Calculated properties

At the DFT (r2SCAN) level, Cu₃ZrMg (Cmcm) shows a Zr 4d orbital occupancy per atom of 3.4, a centroid of the occupied Zr 4d PDOS (EF = 0) of -2.18 eV, a Cu 3d orbital occupancy per atom of 9.7 and a centroid of the occupied Cu 3d PDOS (EF = 0) of -3.22 eV.
At the DFT (r2SCAN) level, GaCuPd₄As (P4/mmm) shows a Ga 4p orbital occupancy per atom of 2.2, a centroid of the occupied Ga 4p PDOS (EF = 0) of -4.33 eV, an As 4s orbital occupancy per atom of 1.6, a centroid of the occupied As 4s PDOS (EF = 0) of -12.33 eV, an As 4p orbital occupancy per atom of 3.5 and a centroid of the occupied As 4p PDOS (EF = 0) of -4.92 eV.
At the DFT (r2SCAN) level, CaSnO₂H₂Br₂ (P3m1) shows a H 1s orbital occupancy per atom of 0.3, a mean energy of the filled hydrogen 1s states measured from the valence band edge of -6.29 eV, a Br 4p orbital occupancy per atom of 5.6 and a mean energy of the filled bromine 4p states measured from the valence band edge of -2.34 eV.
According to r2SCAN+rVV10, C₆H₁₅NO₄ (C2) has a C 2p orbital occupancy per atom of 2.8, a mean energy of the filled carbon 2p states measured from the valence band edge of -4.20 eV, a H 1s orbital occupancy per atom of 0.6, a mean energy of the filled hydrogen 1s states measured from the valence band edge of -4.88 eV, an O 2p orbital occupancy per atom of 4.6 and a mean energy of the filled oxygen 2p states measured from the valence band edge of -3.19 eV.
At the DFT (r2SCAN) level, MnNi9Ge2 (P4/mmm) shows a Ge 4p orbital occupancy per atom of 3.1 and a centroid of the occupied Ge 4p PDOS (EF = 0) of -4.97 eV.
At the DFT (r2SCAN) level, CaTi2O2(PO4)2 (Fdd2) shows a Ti 3d orbital occupancy per atom of 1.9, a mean energy of the filled titanium 3d states measured from the valence band edge of -3.01 eV, a P 3p orbital occupancy per atom of 1.0, a mean energy of the filled phosphorus 3p states measured from the valence band edge of -5.61 eV, an O 2p orbital occupancy per atom of 5.0 and a mean energy of the filled oxygen 2p states measured from the valence band edge of -2.94 eV.
According to DFT (r2SCAN), Ti₄N₅ (I4/m) has a Ti 3d orbital occupancy per atom of 2.2, a centroid of the occupied Ti 3d PDOS (EF = 0) of -4.21 eV, a N 2p orbital occupancy per atom of 4.1 and a centroid of the occupied N 2p PDOS (EF = 0) of -4.22 eV.
According to DFT (r2SCAN), ZnAg₂LaF₈ (P1̄) has a Zn 3d orbital occupancy per atom of 9.9, a centroid of the occupied Zn 3d PDOS (EF = 0) of -4.50 eV, a F 2p orbital occupancy per atom of 5.6 and a centroid of the occupied F 2p PDOS (EF = 0) of -3.91 eV.
According to DFT (r2SCAN), GaIr₄Sc₅ (P4/mmm) has a Ga 4p orbital occupancy per atom of 2.5 and a centroid of the occupied Ga 4p PDOS (EF = 0) of -2.81 eV.
At the r2SCAN+rVV10 level, Cs3ClF2 (P-3m1) shows a Cs 5p orbital occupancy per atom of 5.9, a mean energy of the filled cesium 5p states measured from the valence band edge of -5.91 eV, a Cl 3p orbital occupancy per atom of 5.8, a mean energy of the filled chlorine 3p states measured from the valence band edge of -0.23 eV, a F 2p orbital occupancy per atom of 5.9 and a mean energy of the filled fluorine 2p states measured from the valence band edge of -1.02 eV.
According to DFT (r2SCAN), Al₃Pd₄La₂Si (P4̄m2) has a La 5d orbital occupancy per atom of 2.1, a centroid of the occupied La 5d PDOS (EF = 0) of -2.41 eV, a La 4f orbital occupancy per atom of 0.2, a centroid of the occupied La 4f PDOS (EF = 0) of -1.94 eV, a Pd 4d orbital occupancy per atom of 9.3 and a centroid of the occupied Pd 4d PDOS (EF = 0) of -3.73 eV.
According to DFT (r2SCAN), Zn₈AgLa₃ (R3m) has a Zn 3d orbital occupancy per atom of 10 and a centroid of the occupied Zn 3d PDOS (EF = 0) of -7.38 eV.
According to DFT (r2SCAN), Pt₃SmB (P4mm) has a Sm 5d orbital occupancy per atom of 2.0, a centroid of the occupied Sm 5d PDOS (EF = 0) of -3.79 eV, a Pt 5d orbital occupancy per atom of 8.9, a centroid of the occupied Pt 5d PDOS (EF = 0) of -3.86 eV, a B 2p orbital occupancy per atom of 2.5 and a centroid of the occupied B 2p PDOS (EF = 0) of -4.75 eV.
At the r2SCAN+U level, MnFeTi(PO4)3 (R3c) shows a P 3p orbital occupancy per atom of 1.0, a mean energy of the filled phosphorus 3p states measured from the valence band edge of -5.58 eV, an O 2p orbital occupancy per atom of 5.1 and a mean energy of the filled oxygen 2p states measured from the valence band edge of -3.36 eV.
At the DFT (r2SCAN) level, Au₃Pd₂Np (Imm2) shows a Np 6d orbital occupancy per atom of 2.3, a centroid of the occupied Np 6d PDOS (EF = 0) of -3.46 eV, a Np 5f orbital occupancy per atom of 4.2, a centroid of the occupied Np 5f PDOS (EF = 0) of -0.84 eV, a Pd 4d orbital occupancy per atom of 9.4 and a centroid of the occupied Pd 4d PDOS (EF = 0) of -2.72 eV.
At the DFT (r2SCAN) level, Pt₂As₂O₇ (Fd3̄m) shows a Pt 5d orbital occupancy per atom of 7.6, a mean energy of the filled platinum 5d states measured from the valence band edge of -4.73 eV, an As 4s orbital occupancy per atom of 1.8, a mean energy of the filled arsenic 4s states measured from the valence band edge of -9.40 eV, an As 4p orbital occupancy per atom of 1.6 and a mean energy of the filled arsenic 4p states measured from the valence band edge of -5.11 eV.
According to r2SCAN+rVV10, AlIn₂BiS₆ (C2/c) has an Al 3p orbital occupancy per atom of 1.6, a S 3p orbital occupancy per atom of 4.7 and a mean energy of the filled sulfur 3p states measured from the valence band edge of -2.30 eV.
At the r2SCAN+rVV10 level, Ca₂CN₂I₂ (C2/m) shows a C 2p orbital occupancy per atom of 1.9, a mean energy of the filled carbon 2p states measured from the valence band edge of -5.06 eV, a N 2p orbital occupancy per atom of 4.1, a mean energy of the filled nitrogen 2p states measured from the valence band edge of -3.33 eV, an I 5p orbital occupancy per atom of 5.7 and a mean energy of the filled iodine 5p states measured from the valence band edge of -1.25 eV.
At the DFT (r2SCAN) level, InCu₂Si (P2₁/m) shows a Cu 3d orbital occupancy per atom of 9.7, a centroid of the occupied Cu 3d PDOS (EF = 0) of -3.82 eV, an In 5s orbital occupancy per atom of 1.3, a centroid of the occupied In 5s PDOS (EF = 0) of -5.37 eV, an In 5p orbital occupancy per atom of 2.1 and a centroid of the occupied In 5p PDOS (EF = 0) of -3.73 eV.
According to DFT (r2SCAN), KH₂PO₃S (Cm) has an O 2p orbital occupancy per atom of 5.0, a mean energy of the filled oxygen 2p states measured from the valence band edge of -4.11 eV, a S 3p orbital occupancy per atom of 4.8 and a mean energy of the filled sulfur 3p states measured from the valence band edge of -0.83 eV.
At the DFT (r2SCAN) level, HfPdSn (P63mc) shows a Hf 5d orbital occupancy per atom of 3.0, a centroid of the occupied Hf 5d PDOS (EF = 0) of -2.66 eV, a Pd 4d orbital occupancy per atom of 9.2, a centroid of the occupied Pd 4d PDOS (EF = 0) of -4.16 eV, a Sn 5s orbital occupancy per atom of 1.3 and a centroid of the occupied Sn 5s PDOS (EF = 0) of -8.45 eV.
According to DFT (r2SCAN), SnNbSb (Fddd) has a Nb 4d orbital occupancy per atom of 4.5, a centroid of the occupied Nb 4d PDOS (EF = 0) of -2.57 eV, a Sn 5s orbital occupancy per atom of 1.4, a centroid of the occupied Sn 5s PDOS (EF = 0) of -7.57 eV, a Sn 5p orbital occupancy per atom of 2.5 and a centroid of the occupied Sn 5p PDOS (EF = 0) of -3.25 eV.
According to r2SCAN+U+rVV10, VSn₂KF₈ (P1̄) has a V 3d orbital occupancy per atom of 2.9, a mean energy of the filled vanadium 3d states measured from the valence band edge of -2.30 eV, a F 2p orbital occupancy per atom of 5.6 and a mean energy of the filled fluorine 2p states measured from the valence band edge of -4.83 eV.
According to DFT (r2SCAN), AuPt (Cmmm) has a Pt 5d orbital occupancy per atom of 9.0, a centroid of the occupied Pt 5d PDOS (EF = 0) of -2.78 eV, an Au 5d orbital occupancy per atom of 9.7 and a centroid of the occupied Au 5d PDOS (EF = 0) of -4.10 eV.